Simulation summary

formula  space group  experiment  theory  result
VMnP2  Pmn21  -  r2SCAN meta-GGA  density 5.00 g/cm^3; energy relative to the most stable decomposition products 6 meV per atom; cohesive energy (E_coh) 4.40 eV/atom; DOS at the Fermi level 0.22 per eV per atom
Y3CoPd2Pb3  P-62m, hexagonal  -  r2SCAN meta-GGA  density 9.84 g/cm^3; energy relative to the most stable decomposition products 52 meV per atom; cohesive energy (E_coh) 4.39 eV/atom; DOS at the Fermi level 0.40 per eV per atom
CuMo3Se3  P6_3/m, hexagonal  -  r2SCAN meta-GGA  density 6.48 g/cm^3; energy relative to the most stable decomposition products 105 meV per atom; cohesive energy (E_coh) 4.43 eV/atom
Li5SiN3  C222_1, orthorhombic  Li5SiN3 (cubic, Ia-3): density = 2.21 g/cm³ (X-ray)  r2SCAN meta-GGA  density 2.26 g/cm^3; energy relative to the most stable decomposition products 36 meV per atom; cohesive energy (E_coh) 3.85 eV/atom
Y6NiI10  P-1, triclinic  -  r2SCAN+rVV10  density 5.02 g/cm^3; energy relative to the most stable decomposition products -8 meV per atom; cohesive energy (E_coh) 4.08 eV/atom
Ca3La2Os  P4/mmm, tetragonal  -  r2SCAN meta-GGA  density 4.56 g/cm^3; cohesive energy (E_coh) 3.70 eV/atom; DOS at the Fermi level 0.95 per eV per atom
MnSbO4  I4_1md, tetragonal  -  r2SCAN meta-GGA  density 6.05 g/cm^3; cohesive energy (E_coh) 4.64 eV/atom; DOS at the Fermi level 0.12 per eV per atom
CuIrS4  P2_1/c, monoclinic  -  r2SCAN meta-GGA  density 6.75 g/cm^3; cohesive energy (E_coh) 4.14 eV/atom; DOS at the Fermi level 0.199 per eV per atom
PdPtAg2  R-3m  -  r2SCAN meta-GGA  density 13.45 g/cm^3; energy relative to the most stable decomposition products 1 meV per atom; cohesive energy (E_coh) 3.96 eV/atom; DOS at the Fermi level 0.41 per eV per atom
CaV2B6  P6/mmm, hexagonal  -  DFT (PBE)  density 4.22 g/cm^3; energy relative to the most stable decomposition products 40 meV per atom; cohesive energy (E_coh) 6.15 eV/atom; DOS at the Fermi level 0.34 per eV per atom
RbTiF4  Cmcm  -  r2SCAN+U  density 3.40 g/cm^3; energy relative to the most stable decomposition products -44 meV per atom
CsAuTe  Pmma, orthorhombic  -  DFT (PBE)  density 5.58 g/cm^3; energy relative to the most stable decomposition products -54 meV per atom; cohesive energy (E_coh) 2.79 eV/atom
KOsO3  R-3, rhombohedral  -  r2SCAN+rVV10  density 6.30 g/cm^3; cohesive energy (E_coh) 5.04 eV/atom
Ni4Zn3Ga  P4/mmm, tetragonal  -  r2SCAN meta-GGA  density 8.92 g/cm^3; energy relative to the most stable decomposition products 4 meV per atom; cohesive energy (E_coh) 3.52 eV/atom; DOS at the Fermi level 0.48 per eV per atom
NaEuPO4  Ama2, orthorhombic  -  r2SCAN meta-GGA  density 4.80 g/cm^3; energy relative to the most stable decomposition products 35 meV per atom; cohesive energy (E_coh) 5.37 eV/atom
zircon-type NdVO4  -  -  r2SCAN+rVV10  density 4.98 g/cm^3; energy relative to the most stable decomposition products -233 meV per atom
Cu2ZnGa2S5  C222, orthorhombic  -  r2SCAN meta-GGA  density 4.35 g/cm^3; energy relative to the most stable decomposition products 4 meV per atom
Ag4GeO4  P4_2/nmc, tetragonal  -  r2SCAN meta-GGA  density 5.23 g/cm^3; energy relative to the most stable decomposition products 101 meV per atom; cohesive energy (E_coh) 3.59 eV/atom
Li3AlGeO5  Cm, monoclinic  -  r2SCAN+rVV10  density 4.15 g/cm^3; energy relative to the most stable decomposition products 41 meV per atom; cohesive energy (E_coh) 5.17 eV/atom
PtS2Br6  P-1, triclinic  -  r2SCAN+rVV10  density 4.87 g/cm^3; energy relative to the most stable decomposition products 13 meV per atom; cohesive energy (E_coh) 2.54 eV/atom
Sr2CoMoO6  R-3  -  r2SCAN+rVV10  density 5.84 g/cm^3; energy relative to the most stable decomposition products -25 meV per atom; cohesive energy (E_coh) 5.78 eV/atom
NdCuGa3  I4mm, tetragonal  -  DFT (PBEsol)  density 7.71 g/cm^3; DOS at the Fermi level 0.26 per eV per atom
KAg2TaS4  Ama2, orthorhombic  -  r2SCAN+rVV10  density 4.39 g/cm^3; energy relative to the most stable decomposition products 28 meV per atom; cohesive energy (E_coh) 4.33 eV/atom
TiFeRuGe  F-43m, cubic  -  r2SCAN meta-GGA  density 8.94 g/cm^3; cohesive energy (E_coh) 5.37 eV/atom